DFT results

With HSE06 (VASP), we obtain for O/Ni(111) an adsorption energy E_ads of O at 1/4 monolayer of -2.07 eV and an adsorbate-induced work function change at 1/4 ML of 1.63 eV. Calculations on surface oxygen on a monolayer Ru film on Re(0001) after 30 × 10⁻⁶ Torr·s of O2 at 200 K with kinetic Monte Carlo on the mean of r2SCAN and BEEF-vdW (remark: a saddle wasn't confirmed) yield an oxygen coverage θ_O of 0.73 ML. Calculations on the As-doped a-Ti0.50Ge0.50/Ge contact (sample 2, dopant on Ge site 1 in plane 3, with 4 Ge neighbors) with HSE06 (VASP, unrelaxed, k points: 4) yield an energy change on segregation from the bulk of -0.65 eV and a ΔSBH for electrons of -0.511 eV. Calculations on the pathway for SiF2 insertion into the H3Si-OH bond with CCSD(T) at the basis limit yield an E(TS) − E(separated reactants) for insertion of 26.40 kJ/mol and a ΔE_r of -163.70 kJ/mol. Calculations on Pb migration along the Si⁰-Ge-O path with Ge replacing Si²⁺ at the Si(001)/SiO2 interface under +2.5% strain (model A, entry 4, Si-Si bond length 2.37 Å, Si-O-Si bond angle 126°) with HSE06 (CP2K, on a learned potential's structure, mesh: 2) yield an energy difference for the hop (final minus initial) of -1.13 eV. Calculations on sample 6 of the interface between amorphous Ti0.50(Si,Ge)0.50 and the underlying Si0.5Ge0.5 with Sb-for-Ge substitution in the film (site 6, adjacent to 5 Ti and 2 Si) with r2SCAN yield a volume expansion caused by the dopant of 2.16 Å^3, a remaining energy difference once the dopant is removed of 0.00063 eV and an abs(ΔV) remaining after removal of the dopant of 0.056 Å^3. Calculations on the silicon atom hopping along the O-Si⁴⁺-O linkage in model C of the amorphous SiO2 network (around site 33, Si-O-Si bond angles of 126° and 155°) with HSE06 yield a formation energy referenced to the atom in crystalline Si of 3.68 eV, an energy difference for the hop (final minus initial) of 0.190 eV and a migration barrier of 1.76 eV. With HSE06+SOC, we obtain for As for Si in the film (site 11, with 5 Ti and 2 Si as neighbours) at a contact of amorphous Ti0.50Si0.50 on Si, sample 6 an energy change on segregation from the bulk of -0.29 eV and a ΔSBH for electrons of -0.009 eV. With r2SCAN, we obtain for a Σ17(410) grain boundary in Cu (structure 2) a boundary energy γ of 1.215 J/m^2 and an excess volume of 0.297 Å. Calculations on the Si⁰–Si¹⁺–O diffusion pathway of H in the thick Si(001)/SiO2 interface model H (charge state +1, entry 29: Si–Si distance 2.36 Å, Si–O–Si angle 145°) with r2SCAN (CP2K, relaxed, arrangements: 3) yield a formation energy relative to the equally charged host, with the atom's chemical potential taken in crystalline Si of -1.14 eV. With r2SCAN (our DFT code, four layers), we obtain for O_ads on Ir/Pd(111) capped with one monolayer of Re (strain = -4.9%) an adsorption energy E_ads of O at 1/4 monolayer of -3.25 eV and a differential O chemisorption energy (1/4 → 1/2 ML) of -3.20 eV. With kinetic Monte Carlo on BEEF-vdW (VASP), we obtain for the ruthenium (0001) surface with adsorbed O from an O2 exposure of 1000 × 10⁻⁶ Torr·s at 224 K an oxygen coverage θ_O of 0.79 ML. With the mean of r2SCAN and BEEF-vdW, we obtain for atomic oxygen on the Pt monolayer supported on Rh(111) an adsorption energy E_ads of O at 1/4 monolayer of -0.60 eV, a ν_⊥(O) at 1/4 ML of 467 cm⁻¹ and a ΔE_swap of the top two layers with O adsorbed of -0.37 eV/atom. Calculations on C migration along the Si⁰–Si³⁺–O path at the Si(110)/SiO2 interface (model A, entry 62, Si–Si = 2.34 Å, Si–O–Si = 150°) with HSE06 (VASP, on a learned potential's structure) yield a migration barrier of 4.45 eV. Calculations on B for Si in plane 4 (site 1, with 4 Si as neighbours) at a contact of amorphous Ti0.50Si0.50 on Si, wide sample 1 with HSE06+SOC yield an energy change on segregation from the bulk of -1.00 eV and a ΔSBH for electrons of 0.352 eV. Calculations on Ga_Ge at film site 15 of the a-Ti0.50(Si,Ge)0.50/Si0.5Ge0.5 contact (wide sample 4, neighbors: 5 Ti, 2 Ge, 2 Si) with HSE06 (VASP, unrelaxed) yield an energy change on segregation from the bulk of -0.76 eV and a ΔSBH for electrons of 0.012 eV.